DFT results

At the PET-MAD-S 1.6 (machine-learned potential) level, Ca2AsCl (P4/mmm, no. 123) shows a bulk modulus of 44 GPa. According to GGA-PBEsol, Hf2N2S (Immm, no. 71) has a bulk modulus of 146 GPa. According to PET-OMat-S (machine-learned potential), iron(III) arsenate (FeAsO4) (I4_1md, no. 109) has a bulk modulus of 93 GPa. According to SevenNet-0 (machine-learned potential), Ba4As (Pm-3m) has a bulk modulus of 42 GPa. At the PET-OMat-S (machine-learned potential) level, GaAl4P4As (R3m, no. 160) shows a bulk modulus of 77 GPa. According to GGA-PBEsol, Ca2SnSe4 (Pbam) has a bulk modulus of 50 GPa. According to GGA-PBEsol, YZnAs (P-6m2, no. 187) has a bulk modulus of 83 GPa. According to GGA-PBEsol, strontium metaniobate (SrNb2O6) (P-31m, no. 162) has a bulk modulus of 101 GPa. According to MACE-MPA-0 (machine-learned potential), SrZrSb (I4/mmm, no. 139) has a bulk modulus of 45 GPa. At the MACE-MPA-0 (machine-learned potential) level, CaMg2Te3 (Immm, no. 71) shows a bulk modulus of 41 GPa. According to r²SCAN, Ti3CN2 (I4/mmm, no. 139) has a bulk modulus of 284 GPa. At the PET-OMAD-S+D3(BJ) (machine-learned potential) level, K2MgTe2 (Ibam, no. 72) shows a bulk modulus of 21 GPa. According to PET-OMat-S (machine-learned potential), MgCd3SeTe3 (R3m) has a bulk modulus of 36 GPa. At the GGA-PBEsol level, Ti4VIr3 (I4/mmm) shows a bulk modulus of 228 GPa. According to GGA-PBEsol, Ba3SnO4 (I4/mmm, no. 139) has a bulk modulus of 70 GPa. According to GFN1-xTB (tight binding), ordered In0.8Ga0.2N (Imm2, no. 44) has a bulk modulus of 80 GPa. According to GGA-PBEsol, NbWMo4 (Cmmm) has a bulk modulus of 272 GPa. According to HSE, Ca2NiPtGa (Imm2) has a bulk modulus of 68 GPa. According to GGA-PBEsol, Y3Zn2 (Cmmm, no. 65) has a bulk modulus of 51 GPa. According to PET-MAD-S 1.6 (machine-learned potential), In5GaP6 (P31m, no. 157) has a bulk modulus of 67 GPa. According to GAM, PdNiSi (P4_2/mmc, no. 131) has a bulk modulus of 162 GPa. According to PET-OMAD-S (machine-learned potential), CrB-type zirconium monosilicide has a bulk modulus of 133 GPa. At the MACE-MPA-0 (machine-learned potential) level, CaGeC (P4/nmm, no. 129) shows a bulk modulus of 44 GPa. According to GGA-PBEsol, ordered Pd3Te1.5Se0.5 (R3, no. 146) has a bulk modulus of 97 GPa. At the GGA-PBEsol level, PbGeO4 (P21/c) shows a bulk modulus of 185 GPa. At the PET-OMat-S (machine-learned potential) level, In4Ga2P3As3 (P3m1, no. 156) shows a bulk modulus of 56 GPa. At the GGA-PBEsol level, Ag2SbTe (P-6m2, no. 187) shows a bulk modulus of 79 GPa. At the DFT-LDA level, RbLiSe (P4/nmm, no. 129) (using the KLiSe cell parameters) shows a bulk modulus of 42 GPa. At the GGA-PBEsol level, BaNiAs (P-6m2, no. 187) shows a bulk modulus of 69 GPa. According to r²SCAN, TiTe4 (P4/mcc) has a bulk modulus of 30 GPa. At the optB88-vdW level, HfNi3 (Pm-3m, no. 221) shows a bulk modulus of 183 GPa. At the PET-OMat-S+D3(BJ) (machine-learned potential) level, Nowotny–Juza lithium zinc arsenide shows a bulk modulus of 57 GPa.